{"formula": "amorphous SiO2 surface with an OH density of 4.1 nm⁻²", "case": "MoO2Br2 adsorbed on a full inhibitor layer of bis(dimethylamino)dimethylsilane (bound by SiMe2(NMe2)2 + H* → SiC4H12N* + C2H7N; 2.1 per nm²), slab cell with a surface area of 1.45 nm²", "xc": "HSE06-D3(BJ)//r²SCAN+rVV10", "remark": "not checked against measurements; one patch of a glass that a learned potential made; the slab has a lower form", "molecular adsorption energy (negative if bound) [eV]": -0.81}
{"formula": "clean Mo(110)", "case": "tricarbonyl(trimethylenemethane)ruthenium adsorbed on a full inhibitor layer of acetic acid (bound by AcOH → C2H3O* + O* + ½ H2; 3.9 per nm²), slab cell with a surface area of 1.54 nm²", "xc": "r²SCAN+rVV10", "remark": "not checked against measurements; the inhibitors move aside, over an unknown barrier", "molecular adsorption energy (negative if bound) [eV]": -0.52}